r²SCAN with semicore states run on amorphous Ga2O3, Ga atom (bonded to 5 O at 1.91 to 2.09 Å), defect-free, quenched sample 1 (remark: such values missed their lab check; a learned potential made the glass) finished: nuclear quadrupole coupling constant C_Q of ⁷¹Ga = -20.1 MHz
HSE06 on r²SCAN geometries run on amorphous InGaZnO4 quenched at 3 K/ps, Ga atom (bonded to 5 O; 2.93 Å from the defect) at an O vacancy holding one H (charge -1; as H on metal; the missing O was bonded to 2 Ga and 1 Zn; nearest metals Ga at 1.6 Å, Zn at 1.7 Å, Ga at 2.1 Å, Ga at 3.1 Å and Zn at 3.5 Å) (remark: such values missed their lab check; a learned potential made the glass; it may ionize in a larger cell; metals trap two of the electrons, and in HSE06 such forms are almost never as stable as charge +1) finished: nuclear quadrupole coupling constant C_Q of ⁷¹Ga = -19.5 MHz
HSE06 on r²SCAN geometries run on amorphous In-Ga oxide (In:Ga = 1:2), Ga atom (bonded to 4 O at 1.81 to 1.89 Å) (the 3rd highest in coupling of 3 such), defect-free, quenched sample 2 (remark: such values missed their lab check; a learned potential made the glass) finished: nuclear quadrupole coupling constant C_Q of ⁷¹Ga = -23.4 MHz
LAK on r²SCAN geometries run on amorphous gallium-zinc oxide (5:1 Ga:Zn), Ga atom (bonded to 5 O at 1.87 to 1.94 Å), defect-free, melt-quenched sample 1 (remark: such values missed their lab check; a learned potential made the glass) finished: nuclear quadrupole coupling constant C_Q of ⁷¹Ga = 12.0 MHz
DFT (r2SCAN) run on amorphous indium-gallium oxide (1:1 In:Ga), Ga atom (bonded to 5 O; 3.74 Å from the defect) at an O vacancy holding one H (charge -1; as H on metal; the missing O was bonded to 3 In and 1 Ga; nearest metals Ga at 1.7 Å, In at 1.8 Å, In at 2.5 Å, Ga at 3.6 Å and Ga at 3.7 Å) (remark: such values missed their lab check; a learned potential made the glass; metals trap two of the electrons, and in HSE06 such forms are almost never as stable as charge +1) finished: nuclear quadrupole coupling constant C_Q of ⁷¹Ga = 12.7 MHz, electric field gradient asymmetry parameter = 0.57
DFT (r2SCAN) run on amorphous indium-gallium oxide (2:1 In:Ga), Ga atom (bonded to 4 O; to 5 O without the defect; 2.45 Å from the defect) at interstitial H (charge -1; as H on metal; nearest metals In at 1.9 Å, Ga at 2.4 Å, In at 2.6 Å, Ga at 2.9 Å and In at 3.0 Å) (remark: such values missed their lab check; a learned potential made the glass; usually not the lowest form at this charge) finished: nuclear quadrupole coupling constant C_Q of ⁷¹Ga = -17.9 MHz, electric field gradient asymmetry parameter = 0.56
DFT (r2SCAN) run on amorphous In-Ga-Zn oxide (In:Ga:Zn = 2:1:2), Ga atom (bonded to 4 O; 3.31 Å from the defect) at interstitial H (charge -1; as a hydroxyl; nearest metals Zn at 2.6 Å, In at 2.7 Å, In at 2.7 Å, In at 2.8 Å and Zn at 3.0 Å) (remark: such values missed their lab check; a learned potential made the glass; metals trap two of the electrons, and in HSE06 such forms are almost never as stable as charge +1; includes a lasting rearrangement of the glass) finished: nuclear quadrupole coupling constant C_Q of ⁷¹Ga = -16.8 MHz, electric field gradient asymmetry parameter = 0.55
LAK on r²SCAN geometries run on amorphous indium gallium zinc oxide with an atomic ratio of In:Ga:Zn = 3:2:1, Ga atom (bonded to 4 O at 1.79 to 1.94 Å), defect-free, melt-quenched sample 2 (remark: such values missed their lab check; a learned potential made the glass) finished: nuclear quadrupole coupling constant C_Q of ⁷¹Ga = 23.7 MHz
DFT (r2SCAN) run on amorphous gallium-zinc oxide (1:1 Ga:Zn), Ga atom (bonded to 4 O at 1.83 to 1.88 Å), defect-free, melt-quenched sample 2 (remark: such values missed their lab check; a learned potential made the glass) finished: nuclear quadrupole coupling constant C_Q of ⁷¹Ga = 13.6 MHz, electric field gradient asymmetry parameter = 0.12
HSE06 on r²SCAN geometries run on amorphous indium gallium zinc oxide with an atomic ratio of In:Ga:Zn = 4:2:3, Ga atom (bonded to 4 O at 1.81 to 1.92 Å) (the higher in coupling of 2 such), defect-free, melt-quenched sample 4 (remark: such values missed their lab check; a learned potential made the glass) finished: nuclear quadrupole coupling constant C_Q of ⁷¹Ga = 21.0 MHz
HSE06 on r²SCAN geometries run on amorphous indium gallium zinc oxide with an atomic ratio of In:Ga:Zn = 1:1:2, Ga atom (neighbours O at 1.82, 1.83, 1.84 and 1.85 Å; nearest metal Ga at 2.99 Å; 3.81 Å from the defect) at interstitial H (charge +1; as a hydroxyl; nearest metals Zn at 2.3 Å, Zn at 2.6 Å, Zn at 2.6 Å, In at 2.7 Å and In at 2.8 Å) (remark: such values missed their lab check; a learned potential made the glass) finished: nuclear quadrupole coupling constant C_Q of ⁷¹Ga = 7.2 MHz, electric field gradient asymmetry parameter = 0.72
HSE06 on r²SCAN geometries run on amorphous indium gallium zinc oxide with an atomic ratio of In:Ga:Zn = 10:1:1, Ga atom (bonded to 4 O; 3.64 Å from the defect) at interstitial H (charge +1; as a hydroxyl; nearest metals In at 2.5 Å, In at 2.7 Å, Zn at 2.7 Å, In at 2.9 Å and In at 3.1 Å) (remark: such values missed their lab check; a learned potential made the glass; the sign means little, as η is near 1) finished: nuclear quadrupole coupling constant C_Q of ⁷¹Ga = -14.7 MHz
HSE06 on r²SCAN geometries run on amorphous indium gallium zinc oxide with an atomic ratio of In:Ga:Zn = 2:3:1, Ga atom (bonded to 5 O; 3.07 Å from the defect) at interstitial H (charge -1; as H on metal; nearest metals Ga at 1.5 Å, Ga at 1.9 Å, Ga at 3.1 Å, Ga at 3.6 Å and In at 3.8 Å) (remark: such values missed their lab check; a learned potential made the glass; usually not the lowest form at this charge; includes a lasting rearrangement of the glass) finished: nuclear quadrupole coupling constant C_Q of ⁷¹Ga = 20.6 MHz
LAK on r²SCAN geometries run on amorphous indium gallium zinc oxide with an atomic ratio of In:Ga:Zn = 1:3:2, Ga atom (bonded to 4 O at 1.81 to 1.90 Å) (the lower in coupling of 2 such), defect-free, melt-quenched sample 7 (remark: such values missed their lab check; a learned potential made the glass) finished: nuclear quadrupole coupling constant C_Q of ⁷¹Ga = 10.5 MHz
DFT (r2SCAN) run on amorphous indium gallium zinc oxide with an atomic ratio of In:Ga:Zn = 2:2:1, Ga atom (bonded to 4 O; 3.64 Å from the defect) at interstitial H (charge -1; as a hydroxyl; nearest metals Ga at 2.6 Å, In at 2.6 Å, Ga at 2.6 Å, In at 2.7 Å and Ga at 3.1 Å) (remark: such values missed their lab check; a learned potential made the glass; it may ionize in a larger cell; metals trap two of the electrons, and in HSE06 such forms are almost never as stable as charge +1) finished: nuclear quadrupole coupling constant C_Q of ⁷¹Ga = 8.5 MHz, electric field gradient asymmetry parameter = 0.86
HSE06 on r²SCAN geometries run on amorphous gallium-zinc oxide (1:5 Ga:Zn), Ga atom (bonded to 4 O at 1.82 to 1.91 Å), defect-free, melt-quenched sample 2 (remark: such values missed their lab check; a learned potential made the glass) finished: nuclear quadrupole coupling constant C_Q of ⁷¹Ga = 14.2 MHz